{"compound": "PaRu₂In", "space_group": "Fm-3m", "method": "r2SCAN", "G_VRH [GPa]": 37.17, "VRH Young's modulus [GPa]": 104.5, "C11 [GPa]": 238.3, "C12 [GPa]": 156.0, "C44 [GPa]": 34.71, "Hill-averaged Poisson ratio": 0.405}
{"compound": "TiPtNiHg", "space_group": "I-4m2", "method": "SevenNet-0 (machine-learned potential)", "remark": "doubtful: it relaxed to a cell whose proportions differ from the given one's by over 8%", "G_VRH [GPa]": 35.11, "VRH Young's modulus [GPa]": 98.67, "C11 [GPa]": 206.9, "C12 [GPa]": 136.7, "C13 [GPa]": 170.4, "C33 [GPa]": 211.3}